Formula & Space group & System & Theory & Remark & Result \\
\hline
iridium monosilicide & Pnma, #62 & Br bound to the Ir vacancy, Br coordination: 6 Si + 1 Ir & r2SCAN & not checked against measurements; the lowest interstitial has a host atom off its site, which may take a high barrier to reach; the small cell strains the interstitial, raising its energy & binding energy of interstitial Br to the vacancy (positive if they attract, without zero-point energy) 3.41 eV; binding energy of interstitial Br to the vacancy (positive if they attract, with zero-point energy) 3.40 eV \\
dinickel silicide & Pnma, #62 & Br bound to the Si vacancy, Br in 10-fold Ni coordination & RPBE on rescaled r2SCAN geometries & not checked against measurements; the whole cell distorts with the interstitial, so it may depend much on the cell's size; the small cell strains the interstitial, raising its energy & binding energy of interstitial Br to the vacancy (positive if they attract, without zero-point energy) 4.53 eV; binding energy of interstitial Br to the vacancy (positive if they attract, with zero-point energy from r2SCAN) 4.53 eV \\